First-principles data

Ir2LaB2N (I4/mmm), rhodium replacing iridium, 1/10 substitution by BEEF-vdW → energy of substitution -0.04 eV
Co7Ti4Ge6 (Im-3m), aluminum replacing germanium, 1/12 substitution by GGA-PBEsol → energy of substitution 0.18 eV
Ta2S, P substituting for S in a sheet, 1 in 8 by SevenNet-l3i5 (machine-learned potential) → energy of substitution 0.47 eV
SnCdCu2S2Se2 (C2), arsenic replacing selenium, 1/8 substitution by HSE → energy of substitution 1.58 eV
AlPdMgBa (R3m), lead replacing aluminum, 1/8 substitution by r²SCAN → energy of substitution -0.17 eV
cubic antiperovskite Ca3GeO, scandium replacing calcium, 1/24 substitution by r²SCAN (remark: doubtful: a reported test of magnetic order or of stability may not show what is said of it) → energy of substitution 0.61 eV
Ta2NbSiC4 (P3m1), P substituting for C (next to 1 Nb and 3 Ta), 1 in 16 by HSE (remark: doubtful: it includes the strain energy of another functional's geometry) → energy of substitution 0.69 eV
Sn2PdRh3La2 (P3m1), indium replacing tin (next to 3 Pd and 3 Rh), 1/8 substitution by GGA-PBEsol → energy of substitution 0.47 eV
Ag3SiF7 (Cm), lead replacing silver (3-fold site), 1/9 substitution by GGA-PBEsol → energy of substitution -1.76 eV
indium vanadate-I, aluminum replacing indium (site 1 of 2), 1/4 substitution by r2SCAN+rVV10 → energy of substitution -2.91 eV
Y3Ca (P-6m2), zirconium replacing yttrium (next to 12 Y), 1/27 substitution by r2SCAN+D3(BJ)-ATM (remark: doubtful: it includes the strain energy of another functional's geometry) → energy of substitution 0.29 eV
silicon diselenide (P21/c), tellurium replacing selenium (site 3 of 4), 1/32 substitution by MACE-MPA-0+D3(BJ) (machine-learned potential) → energy of substitution 0.71 eV